[HSE] A-type La2O3, Sb_{La}, charge -1, spin 1/2, about Cs symmetry, nucleus: O with 1 Sb at 2.04 Å and 3 La at 2.44 to 2.46 Å, 2.04 Å from the atom with the most spin (remark: this charge is never the stable one): p-projected spin magnetization within the atom's PAW sphere = 0.029 electrons
[HSE06 on r²SCAN geometries] amorphous indium gallium zinc oxide with an atomic ratio of In:Ga:Zn = 2:1:3, In atom (bonded to 6 O; 3.91 Å from the defect) at an O vacancy (charge +2; the missing O was bonded to 2 In and 2 Zn; nearest metals In at 2.4 Å, In at 2.4 Å, Zn at 2.6 Å, Zn at 3.4 Å and Zn at 3.5 Å) (remark: such values missed their lab check, which had only other elements; a learned potential made the glass): ¹¹⁵In quadrupolar coupling constant C_Q = 173 MHz
[ωB97X-D3(BJ)] the reactant complex of the gas-phase ligand exchange Nb(N(CH3)2)5 + AlH(CH3)2 → NbH(N(CH3)2)4 + Al(N(CH3)2)(CH3)2, singlet: ΔS with respect to the free reactants at 298 K and 1 bar = -233.5 J/(mol K), r_Nb–C (extra reactant–reactant bond) = 2.65 angstrom, bond order (Mayer) of the additional Nb···C bonding interaction between the reactants = 0.46, overall charge on the first reactant's atoms by Hirshfeld (stockholder) partitioning = 0.25 e
[optB88-vdW on rev-vdW-DF2 geometries] bare TiN(100), ordered monolayer of the alcohol C8H18O (R-OH → RO* + ½ H2, R = octyl), 4.48 molecules per nm², 2 per cell (remark: not checked against measurements): per-molecule reaction energy ΔE_r (from the uncoated surface and gaseous reactant, ΔE_r < 0 favorable) = -2.28 eV
[transition-state theory with Eckart tunneling on PW6B95-D3(BJ)//ωB97X-D3(BJ)] protonolysis reaction TaBr5(g) + CH3SH(g) → Ta(CH3S)Br4(g) + HBr(g) (remark: the same calculation in ωB97M-V missed its lab check on rates): log10(k_∞/cm³ molecule⁻¹ s⁻¹) at 100 °C = -16.7, log10(k_∞/cm³ molecule⁻¹ s⁻¹) at 200 °C = -16.3, log10(k_∞/cm³ molecule⁻¹ s⁻¹) at 300 °C = -15.9, log10(k_∞/cm³ molecule⁻¹ s⁻¹) at 400 °C = -15.6
[rev-vdW-DF2] the reaction Ni(CH3C(CH2)CH3)Cl* → NiCl* + CH3C(CH2)CH3* on Al-terminated NiAl(100) (remark: this method puts whole depositions too far uphill; a bond is so stretched that an adsorbate may be little more than its pieces): surface reaction energy ΔE, each adsorbate in its own cell = -0.22 eV
[r²SCAN+rVV10//rev-vdW-DF2] AlH(N(CH3)2)2 adsorbed on Al-terminated D023-ZrAl3(110) (remark: the same calculation in rev-vdW-DF2 missed its lab check): adsorption energy, with more negative values meaning stronger binding = -3.30 eV, formation energy ΔE_f with respect to solid aluminum and gaseous CH4, NH3 and H2 = 0.93 eV
[LAK on r²SCAN geometries] amorphous gallium zinc oxide with an atomic Ga:Zn ratio of 1:1, O atom (bonded to 2 Ga and 2 Zn at 1.90 to 2.06 Å), quenched, defect-free, sample ID 5 (remark: such values missed their lab check; a learned potential made the glass): ¹⁷O quadrupolar coupling constant C_Q = -2.29 MHz
[DD-PBE0 on HSE06 geometries] β-CSi, nearest-neighbor C_{Si}–V_{Si} pair, 3C polytype, charge -1, spin 3/2, about Cs symmetry, nucleus: C with 4 C at 1.57 to 1.67 Å, part of the defect, 1.57 Å from the atom with the most spin: isotropic ¹³C hyperfine coupling constant = -7.74 MHz, dipolar part of the ¹³C hyperfine interaction, (A∥ − A_iso)/2 = 0.39 MHz, local spin population from Voronoi analysis = -0.007 electrons
[r²SCAN+rVV10] a 4-atom Zn cluster on monolayer MoSe2, lowest form found, unreacted with the surface (remark: this method missed its lab check): E_b/n relative to isolated adatoms (positive = attractive) = 0.32 eV, E_(N−1) + E_1 − E_N (adsorbed clusters and isolated adatom) = 0.46 eV, energy per atom relative to the bulk metal = 1.17 eV, binding energy per atom relative to free atoms (positive = bound) = 0.52 eV, fragmentation energy into adsorbed clusters of 2 and 2 atoms = 0.80 eV
[B3LYP-D4/C-PCM] the second transition state in the aqueous cleavage of the Si-Br bond of Si(SiH3)3-Br (a cluster model of silicon after a halogen's etch) by water, 2 further explicit waters, in pure water, associative path; at this point: Si-Br breaks and H transfer: d(Si–Br) for the bond to the leaving group = 2.928 angstrom, absolute value of the imaginary frequency = 493 1/cm
[ωB97M-V//r²SCAN+rVV10] SiMe3Cl adsorbed on GaN(0001), with three F for every four top Ga atoms, coverage 0.95 per nm², reacted: split into SiC3H9 (on F) and Cl (on Ga), 1 Si-Cl bond opened (remark: not checked against measurements; the slab has an unscreened polarization field; other products may be lower): reaction energy for chemisorption from the gas, with reaction at the surface (negative = exothermic) = -2.20 eV
[HSE06 on r²SCAN geometries] amorphous gallium zinc oxide with an atomic Ga:Zn ratio of 5:1, Ga atom (bonded to 4 O; 2.97 Å from the defect) at interstitial H (charge -1; as H on metal; nearest metals Ga at 1.6 Å, Zn at 1.9 Å, Ga at 3.0 Å, Ga at 3.2 Å and Ga at 3.2 Å) (remark: such values missed their lab check; a learned potential made the glass; usually not the lowest form at this charge): C_Q(⁷¹Ga) = -12.0 MHz
[HSE06 band edges on the r²SCAN+rVV10 line-up] polar Pca2_1 Hf0.5Zr0.5O2(001) slab between the O faces of two RuO2(100) electrodes shorted together, 8 cation planes thick, ordered alloy, rutile RuO2 strained to fit the film, abrupt single-domain model, polarization counted from cubic fluorite, with 1/2 O removed for each outermost cation at its top interface, polarized away from the top interface (remark: this method missed its lab check; sensitive to spin): electron barrier Φ_e at the interface with negative bound polarization charge = 2.60 eV, electron barrier height for polarization directed toward the interface = 2.22 eV, hole injection barrier at the electrode from which the polarization points away = 3.16 eV, hole barrier height for polarization directed toward the interface = 3.53 eV
[r²SCAN] monoclinic HfO2 [P21/c], Si on Hf's site next to a vacancy of O, on the O site with 3 Hf neighbours at a mean 2.08 Å, net spin 1 μB at charge -1 and 0 μB at charge -2 (remark: such values missed their lab check): E_rel (q = -1, from the q = -2 geometry) = 0.74 eV, Huang–Rhys S of the final charge state -1 after a vertical transition at the geometry of charge state -2 = 22, effective phonon energy ħΩ in charge state -1, along the -1/-2 configuration coordinate = 25 meV, E_rel (q = -2, from the q = -1 geometry) = 0.63 eV, Huang–Rhys S of the final charge state -2 after a vertical transition at the geometry of charge state -1 = 19, effective phonon energy ħΩ in charge state -2, along the -1/-2 configuration coordinate = 23 meV
[rev-vdW-DF2] dissociation of adsorbed RuCl(CO) into adsorbed Ru(CO) and Cl on the Al/Ru-terminated RuAl(110) surface: TS Ru···Cl distance (bond cleavage) = 3.35 angstrom, ν‡ (magnitude of the imaginary frequency, fixed slab) = 80 1/cm, net adsorbate charge at the transition state from Bader analysis = -1.32 e, zero-point energy correction to the forward activation energy = -0.01 eV
[HSE06 on r²SCAN geometries] amorphous indium gallium zinc oxide with an atomic ratio of In:Ga:Zn = 2:1:1, O atom (bonded to 3 Ga; 2.57 Å from the defect) at an O vacancy (charge +2; the missing O was bonded to 1 In, 2 Ga and 1 Zn; nearest metals Ga at 2.1 Å, Ga at 2.3 Å, In at 2.7 Å, Ga at 3.0 Å and Zn at 3.0 Å) (remark: such values missed their lab check; a learned potential made the glass; includes a lasting rearrangement of the glass): ¹⁷O quadrupolar coupling constant C_Q = 5.78 MHz
[HSE06 ΔSCF] SiO2/4H-SiC (polar faces), C atom (bonded to 4 Si at 1.79 to 1.86 Å; 2.8 Å from the defect's centre; 1.6 Å into the 4H-SiC from the interface at the Si face (0001) of 4H-SiC) at interstitial H (charge 0; spin moment 1 μB; 1.2 Å into the amorphous SiO2 from the interface at the Si face (0001) of 4H-SiC) in a stack (remark: atoms' shifts narrowly missed their lab check; one small model of the interface; the mean of any spin-split line): defect-induced shift in the C 1s binding energy of the same atom = 0.63 eV
[r²SCAN molecular dynamics] initially bare β-Si3N4(10-10), then modified (added HF: 0.8 per nm²), recoil ejection of H from the surface, H bonded to 1 surface N atom and 1.33 Å lower than the highest atom, initial velocity along the outward normal, 1.32 nm² supercell, T = 0 K (remark: not checked against measurements; from the kinematics of one elastic head-on hit from behind, so not a sputtering threshold): binary-collision lower limit on the He ion energy needed for the threshold recoil = 7.32 eV, binary-collision lower limit on the Ne ion energy needed for the threshold recoil = 26.0 eV, binary-collision lower limit on the Ar ion energy needed for the threshold recoil = 49.0 eV, binary-collision lower limit on the Kr ion energy needed for the threshold recoil = 100 eV, binary-collision lower limit on the Xe ion energy needed for the threshold recoil = 156 eV, threshold electron energy for knock-on ejection = 2.16 keV
[rev-vdW-DF2] CH3CH(CH3)CH3 on η2-CuAl(001) with mixed Al/Cu termination (cell axes ordered b < c < a): change in zero-point energy upon adsorption = -0.01 eV, Bader charge on the adsorbate (net) = -0.08 e, ΔΦ_ads at an area of 1.23 nm² per adsorbate = -0.21 eV, highest harmonic vibrational frequency of the adsorbate = 2994 1/cm
[r²SCAN] W-for-Ga substitution with extra H near the interface of a-SiO2 capping a-InGaZnO4 (model 2), a-InGaZnO4 side of interface 1, d = 1.8 Å (remark: one site in one model; includes a wider rearrangement of the stack; an unsure charge correction; the passivant doesn't stay bonded at the defect; not checked against measurements): binding energy (positive if bound) relative to interstitial H 5.0 Å into the amorphous InGaZnO4, Fermi level at the VBM of amorphous InGaZnO4 = -0.17 eV, H dissociation energy to interstitial H 5.0 Å into a-InGaZnO4, E_F at mid-gap of a-InGaZnO4 = -0.17 eV, binding energy (positive if bound) relative to interstitial H 5.0 Å into the amorphous InGaZnO4, Fermi level at the CBM of amorphous InGaZnO4 = -0.17 eV
[ωB97M-V//ωB97X-D3(BJ)] gaseous Pd(NH2)(hfac)⁻, anion of: amido(hexafluoroacetylacetonato)palladium: spin multiplicity of the ground state = 2
[r²SCAN+rVV10] a free-standing (10-10) film of 6 cation layers cut from wurtzite (P63mc) AlN, 3×2 cell, bare, doped with 1 Lu for Al per 92 Å² cell, dopants in the middle layers (remark: not checked against measurements): solution energy (taking up rock-salt LuN and giving off wurtzite AlN) = 1.711 eV per Lu, magnitude of the doping-induced change in the vacuum-level step = 0.07 eV
[r²SCAN+rVV10] W(110) with 0.9 F/nm² on the terrace, etch step *WO2F + *F → WO2F2(g) (the W is an adatom, and takes F from the terrace), simulation cell with a 1.13 nm² cross-section parallel to the surface (remark: the saddle may be that of another motion): Bader atomic charge of the reacting tungsten atom in the transition-state structure = 1.79 e, Bader atomic charge of the reacting fluorine atom in the transition-state structure = -0.70 e